Within r2SCAN, the (01-12) surface of ternary skutterudite Rh2Ge3Se3 [R-3] (ending in Se over 2 Ge) is found to have a WF of 4.9 eV.
Within r2SCAN, the (110) surface plane of PdSi3P4 [I-42m, #121] (top layer PdSiP2, then Si2P2) is found to have a WF of 5.0 eV.
Within r2SCAN, the (111) surface plane of VCrMnAl intermetallic [F-43m, #216] (top layer half a plane of Cr, then V) is found to have a WF of 4.0 eV.
Within r2SCAN, the (10-10) surface plane of LaScNi2Ga2 intermetallic [P-3m1, #164] (top layer half a plane of LaSc, then NiGa) is found to have a WF of 2.9 eV.
The (110) surface of Sc2VIr5B2 [P4/mbm] (ending in 2 V over ScIr2) was studied in r2SCAN, where its WF equals 3.9 eV.
Within r2SCAN, the (110) surface plane of cerium gold silicide (CeAu4Si2) [Cmmm, #65] (top layer Au, then Ce) is found to have a WF of 3.9 eV.
Within r2SCAN, the (001) surface plane of Sr2Pt2Cd intermetallic [Immm, #71] (top layer Sr, then Pt2Cd) is found to have a WF of 2.3 eV.
Within r2SCAN, the (110) surface plane of NiPd4Al intermetallic [Cmmm, #65] (top layer Pd, then Ni) is found to have a WF of 4.5 eV.
The (101) surface plane of hafnium titanium antimonide (Hf3TiSb2) [Immm, #71] (top layer Hf, then Ti) was studied in r2SCAN, where its WF equals 3.1 eV.
The (010) surface plane of Ti6NbZn5 intermetallic [Cmmm, #65] (top layer Ti2Zn2, then Ti2NbZn) was studied in r2SCAN, where its WF equals 4.3 eV.
The (110) surface plane of scandium titanium nitride (Sc4TiN4) [I4/m, #87] (top layer half a plane of Ti, then ScN) was studied in r2SCAN, where its WF equals 2.8 eV.
Within r²SCAN+rVV10, the (001) surface of CuHg2GaSe4 [I-4] (ending in 2 Se over HgGa) is found to have a WF of 6.0 eV.
The (111) surface plane of B1 CeN (top layer Ce, then N) was studied in r2SCAN, where its WF equals 3.5 eV.
The (0001) surface of Ti8CN4 [R-3m] (ending in C over 4 Ti) was studied in r2SCAN, where its WF equals 5.3 eV.
The (010) surface of Ca3Au2Bi2 [Cmmm] (ending in half a plane of Ca over Bi) was studied in r²SCAN+rVV10, where its WF equals 2.3 eV.
Within r2SCAN, the (10-11) surface plane of SrCa2LaAu4 intermetallic [R-3m, #166] (top layer Sr, then Au) is found to have a WF of 2.6 eV.